First-principles data

## Y₂Cu₃Ga₅ in Ibam, #72
DFT-r2SCAN results
theoretical band gap: 0.0 eV